Simulation summary

Compound; Symmetry; System; Functional; Remark; Result; lab value
ZrCoBe; P6₃/mmc, no. 194; -; r2SCAN+rVV10; -; "ρ 6.48 g/cm^3; decomposition energy ΔEd (compound minus competing phases) 153 meV per atom; cohesive energy of the solid 5.10 eV/atom; N(EF) 0.57 per eV per atom"; -
AuO; I4₁/a, no. 88; -; r²SCAN; with spin-orbit coupling; decomposition energy ΔEd (compound minus competing phases) 57 meV per atom; -
24R-silicon carbide; -; -; r²SCAN; -; formation energy from the elements -0.30 eV/atom; SiC (phase not stated): formation enthalpy = -65.3 kJ/mol (298 K)
BAsO₃; Pna2₁, no. 33; gap: HSE06, wavelength: 355, thickness: 500; r2SCAN with independent particles and HSE06's gap; -; "spread in the absorption edge across light polarizations 0.12 eV; α at λ = 355 nm 0.00 per μm; maximum theoretical power conversion efficiency (PCE) of a solar absorber layer 500 nm thick 0.0 %; IPA optical dielectric constant 2.70; Vd 40.6"; -
Mo₃O₈; Cmmm, no. 65; -; Meep, on r2SCAN; -; "wire grid polarizer contrast ratio at 365 nm 10.7 dB; WGP transmission T (λ = 365 nm) 78 %"; -
CuBe₃Al₂; P6₃/mmc, no. 194; -; phonons alone in r2SCAN, at 300 K; -; electronic mean free path ℓ at T = 300 K calculated with r²SCAN 12.8 nm; -
Zn₂PtO₄; Imma, no. 74; -; HSE06's gap, shifted by Allen-Heine-Cardona theory (r2SCAN) and a learned potential's expansion (of a structure that only it relaxed); -; band gap at 300 K using r2SCAN phonons 2.07 eV; -
RbAgH₃; I4/mmm, no. 139; -; r2SCAN+rVV10; -; "modulus of rigidity (G) 12 GPa; E 29 GPa"; -
Hg₃CdTe₄(210) surface; P-43m, no. 215; -; r2SCAN+rVV10; -; specific surface energy 0.29 J/m^2; -
CsK2Fe8Te8; Immm; double counting: fixed, bands: r2scan, kelvin: 600; r2SCAN+DMFT at 600 K with a fixed double counting; -; "relative resistivity variation (assumed scattering rate 1/τ → 0.1/τ) 2 %; DMFT power factor in the paramagnetic state at 600 K 0.1 μW/(cm K²); κel (DMFT, PM phase, T = 600 K) 1.4 W/mK"; -
LiMg₅B₁₀C₂; Amm2, no. 38; spin-orbit: if heavy; anisotropic Eliashberg theory in r2SCAN; -; anisotropic Eliashberg Tc (r2SCAN, with any spin-orbit correction) 8.0 K; -
Li₂Ni₃O₅; R-3m, no. 166; -; r²SCAN; the magnetic order is undecided; "maximum on-site magnetic moment 1.29 μB; magnetisation μ0M 0.55 T; absolute value of the spin polarization at EF 100 %; energy by which FM order is favored over the best competing order 4 meV per magnetic atom"; -
lanthanum dysprosium oxide; P3m1, no. 156; -; r²SCAN; -; "ρ 7.75 g/cm^3; decomposition energy ΔEd (compound minus competing phases) 53 meV per atom"; -
Nd₇Mn₉O₂₈; Pm, no. 6; -; r²SCAN; -; formation energy from the elements -2.71 eV/atom; -
MgHf5N6; C2/m; -; r²SCAN; -; formation energy from the elements -1.87 eV/atom; -
TiNbVB₆; P-6m2, no. 187; -; r²SCAN; -; cell volume per atom 8.6 A^3/atom; -
Na₃AgCu₄O₈; C2/m, no. 12; temperature: 300; r2SCAN+U; -; lattice thermal conductivity along the c axis at 300 K (BTE, r2SCAN+U) 2.46 W/mK; -
CuCd2AlTe4; I-42m; -; r²SCAN; -; cell volume per atom 31.1 A^3/atom; -
VCoSb; F-43m, no. 216; -; r²SCAN; -; formation energy from the elements -0.18 eV/atom; -
Ag2TiO3; Cmcm; -; r2SCAN+U; -; magnetic moment 0.00 μ_B/atom; -
AcVO₄; Pnma, no. 62; -; HSE; -; calculated Eg 5.40 eV; -
ZnSnP2O7; P-1; -; HSE; -; formation energy from the elements -2.02 eV/atom; -
Fe₄Ni₃(-211) surface; P-1, no. 2; -; r²SCAN; -; specific surface energy 2.29 J/m^2; -
BaNbO₃; P6₃/mmc, no. 194; -; r2SCAN+rVV10; -; bulk modulus K 161 GPa; -
YRuO₄; P2₁/c, no. 14; -; HSE; -; calculated Eg^dir 1.89 eV; -
MgCd₇Te₈(100) surface; F-43m, no. 216; -; r2SCAN+rVV10; -; specific surface energy 0.45 J/m^2; -
MgZnCl₄; P2₁/c, no. 14; -; r²SCAN; -; magnetic moment 0.00 μ_B/atom; -
ZrTiNb₂O₆N₂; P-1, no. 2; -; r²SCAN; -; formation energy from the elements -2.74 eV/atom; -
GaAlP₂(211) surface; I-42d, no. 122; -; r²SCAN; -; specific surface energy 1.17 J/m^2; -
cadmium silicon arsenide; Pna2₁, no. 33; -; HSEsol; -; magnetic moment 0.00 μ_B/atom; -
Sr2Al; C2/m; (001) surface; r²SCAN; -; vacuum work function 2.52 eV; -
SrThOs₂Ir₂B₄; F222, no. 22; -; r²SCAN; -; "ρ 12.30 g/cm^3; decomposition energy ΔEd (compound minus competing phases) 12 meV per atom; cohesive energy of the solid 6.91 eV/atom; N(EF) 0.23 per eV per atom"; -